Q: What does HSE give for CGe₂Si₂ in Imm2, #44?
A: The formation enthalpy is 0.39 eV per atom.